Simulation summary

Cd₄AgP₃ in I-4m2
functional: r²SCAN
density: 5.99 g/cm³
energy above competing phases: 122 meV/atom
cohesive energy: 2.19 eV/atom
states at Fermi level: 0.00 per eV per atom

OsNaCl₆ in R-3
functional: r2SCAN+rVV10
density: 3.65 g/cm³
energy above competing phases: 15 meV/atom
cohesive energy: 3.25 eV/atom

Ba2Pd4Sb2S in P-3m1
functional: r²SCAN
density: 7.33 g/cm³
energy above competing phases: 35 meV/atom
cohesive energy: 4.23 eV/atom
states at Fermi level: 0.39 per eV per atom

VIn₃Se₄ in I-43m
functional: GGA-PBE
density: 5.09 g/cm³
energy above competing phases: 95 meV/atom
cohesive energy: 3.32 eV/atom

BaMg2SnBi in P4/nmm
functional: r2SCAN+rVV10
density: 5.65 g/cm³
energy above competing phases: 77 meV/atom
cohesive energy: 2.99 eV/atom
states at Fermi level: 0.10 per eV per atom

LiScNi2Sb2 in P-4m2
functional: r2SCAN+rVV10
density: 6.38 g/cm³
cohesive energy: 4.17 eV/atom
states at Fermi level: 0.484 per eV per atom

Zn₂BiNaTe₄ in P-3m1
functional: r2SCAN+rVV10
density: 5.93 g/cm³
energy above competing phases: 63 meV/atom
cohesive energy: 2.66 eV/atom

PbNb2CCl2 in P-3m1
functional: r2SCAN+rVV10
density: 6.57 g/cm³
energy above competing phases: 89 meV/atom
cohesive energy: 5.45 eV/atom
states at Fermi level: 0.34 per eV per atom

caesium metavanadate in Pbcm
functional: r²SCAN
density: 3.97 g/cm³
energy above competing phases: -24 meV/atom
cohesive energy: 5.33 eV/atom

Li₄BH₄Cl₃ in P31c
functional: r²SCAN
density: 1.46 g/cm³
energy above competing phases: 13 meV/atom
cohesive energy: 3.35 eV/atom

SrCuSbF in P4/nmm
functional: r2SCAN+rVV10
density: 5.96 g/cm³
cohesive energy: 4.32 eV/atom
states at Fermi level: 0.222 per eV per atom

Li₂Si₆O₁₃ in Cc
functional: r2SCAN+rVV10
density: 2.28 g/cm³
energy above competing phases: 32 meV/atom
cohesive energy: 6.23 eV/atom